DFT results

crystal	symmetry	system	method	remark	result
Ba4AgZn	P4/mmm	-	DFT-PBEsol	-	density of states within about 0.4 eV of the Fermi level 1.016 states/eV per atom; shear modulus (Hill average) 10.58 GPa; Young's modulus (Hill average) 26.14 GPa; elastic constant C11 36.07 GPa; elastic constant C12 10.14 GPa; elastic constant C13 8.41 GPa
orthorhombic BaHg2	Imma	substitutional gold on the mercury site, 1 in 16	HSEsol	-	density of states within about 0.4 eV of the Fermi level 0.625 states/eV per atom
BaPd2Ga	Pmmn	neutral Ba vacancy, 32-atom cell	DFT-r2SCAN	-	density of states within about 0.4 eV of the Fermi level 0.380 states/eV per atom
triclinic Ca2Rh2As	P-1	-	r2SCAN+D3(BJ)	-	density of states within about 0.4 eV of the Fermi level 0.324 states/eV per atom
hexagonal Ca3N	P6_3/mcm	neutral hydrogen at an interstitial site, 24-atom cell	HSEsol	-	density of states within about 0.4 eV of the Fermi level 0.366 states/eV per atom
tetragonal ordered In0.25Ga0.75	P4mm	substitutional germanium on the indium site, 1 in 8	OFR2	-	density of states within about 0.4 eV of the Fermi level 0.397 states/eV per atom
orthorhombic ZnGa8Al2	Cmmm	substitutional lead on the aluminum site, 1 in 6	BEEF-vdW	doubtful: the cells may differ in a second way, such as a distortion that only some of them made, so their differences needn't come from the stated change	density of states within about 0.4 eV of the Fermi level 0.364 states/eV per atom
tetragonal Mg2YGe2	I4/mmm	substitutional lanthanum on the yttrium site, 1 in 5	DFT-HSE06	-	density of states within about 0.4 eV of the Fermi level 0.354 states/eV per atom